DFT results

Formula & Case & Theory & Remark & Solution energy (taking up bixbyite Y2O3 and H2O and giving off monoclinic HfO2) [eV per Y] & Change on doping in the vacuum-level step (face near the dopants minus far face) [eV] \\
\hline
a free-standing (100) film of 6 cation layers cut from polar orthorhombic (Pca21) HfO2 & polar axis c, 1×2 cell, bare, doped with 1 Y for Hf and 1 interstitial H per 51 Å² cell, dopants in the second cation layer & PBEsol on r²SCAN+rVV10 geometries & not checked against measurements; includes a move of the H to the surface & -0.747 & -1.49 \\